Calculated properties

Formula & Symmetry & Functional & Modulus of elasticity in shear [GPa] & E [GPa] \\
\hline
Ni$_2$Rh$_4$Hg$_7$Pb$_5$ & Cm & r2SCAN+rVV10 & 32 & 84 \\
BaNdCr$_2$O$_6$ & P4/mmm & DFT (PBE) & 103 & 258 \\